Task: estimate the r²SCAN with half a core hole result for an O atom (neighbours Zn at 1.94 Å (which has 4 O), Zn at 1.98 Å (4 O), Zn at 2.00 Å (4 O), In at 2.16 Å (6 O)) in amorphous indium zinc oxide with an atomic In:Zn ratio of 1:2 (melt-quench model no. 3, without defects, 1 eV smearing, energy calibration from the experimental ZnO peak position) (remark: such values missed their lab check; a learned potential made the glass).
Answer: rising-edge energy at 0.25 Mb in the O K-edge absorption spectrum 532.09 eV, E<sub>centroid</sub> (O K-edge XAS, 528–548 eV) 538.90 eV, O K-edge XAS peak position (1st of 3 peaks) 534.2 eV, O K-edge photoabsorption peak location (no. 2 of 3) 537.3 eV and energy of the 3rd of 3 peaks in the O K-edge XAS spectrum 547.0 eV